First-principles data

| Crystal | Symmetry | Case | lab value | Functional | Remark | Surface formation energy [J/m^2] |
|---|---|---|---|---|---|---|
| trigonal intermetallic ZnAl2 | No. 164 | (10-10) slab, 12.1-Å-thick slab | - | DFT (PBE) | - | 0.95 |
| monoclinic ordered Zr0.5Ti0.5O2 | No. 13 | (001) slab, 10.2-Å-thick slab | - | rigid-ion Morse (force field) | - | 1.44 |
| monoclinic intermetallic WMo2Ni2 | No. 12 | (100) slab, 11.9-Å-thick slab | - | DFT (PBE) | - | 2.73 |
| CsCl-type KCl | - | (110) slab, 15.9-Å-thick slab | KCl (Fm-3m): mean surface energy = 0.11 J/m² (298 K) | r²SCAN+D4 | doubtful: it includes the strain energy of another functional's geometry | 0.28 |
| hexagonal zirconium tungsten nitride (ZrWN2) | No. 187 | (11-20) slab, 7.3-Å-thick slab | - | DFT (PBE) | - | 0.91 |
| CsSi | Cmcm | (001) surface, 5.8 Å film | - | DFT (PBEsol) | - | 0.38 |
| orthorhombic ordered WGe0.5Si1.5 | No. 38 | (010) slab, 9.1-Å-thick slab | - | rev-vdW-DF2 | doubtful: it includes the strain energy of another functional's geometry | 2.30 |
| alpha-NaS | - | (10-10) slab, 17.6-Å-thick slab | - | DFT (PBE) | - | 0.48 |
| Mg2Zn3S5 | R3m | (11-20) surface, 5.8 Å film | - | PET-OMAD-S (machine-learned potential) | - | 0.54 |
| tetragonal ordered SrZr0.5Ti0.5O3 | No. 87 | (100) slab, 5.7-Å-thick slab | - | DFT (PBE) | - | 0.83 |
| rock-salt YSe | No. 225 | (001) slab, 8.5-Å-thick slab | - | DFT (PBEsol) | - | 0.54 |
| trigonal MgHg2S2Se | No. 156 | (11-20) slab, 8.5-Å-thick slab | - | MACE-MPA-0 (machine-learned potential) | - | 0.24 |
| TiSiC2 | P3m1 | (11-20) surface, 8.0 Å film | - | MACE-MPA-0 (machine-learned potential) | - | 1.84 |
| orthorhombic zirconium sulfide (ZrS2) | No. 29 | (100) slab, 9.6-Å-thick slab | - | optB88-vdW | doubtful: it includes the strain energy of another functional's geometry | 1.17 |
| Hf2RuNi | P4/mmm | (110) surface, 4.5 Å film | - | WC | doubtful: it includes the strain energy of another functional's geometry | 2.06 |
| ScAlO3 perovskite | - | (001) slab, 9.9-Å-thick slab | - | DFT (PBE) | - | 1.60 |